Computed values

Task: estimate the r2SCAN+rVV10 result for a gain peak (mostly the Si-H stretch of SiH bonded to three Si) in the infrared difference spectrum (after less before, reacting groups only, field normal to the surface, 20 cm-1 line width) of the step AsH3(g) → AsH2* + H* (at two bonded surface atoms (bare Si and bare Si)) on otherwise H-saturated Si(110) surface (1.3 nm² cell) (remark: the product may have lower forms).
Answer: harmonic frequency 2166 cm⁻¹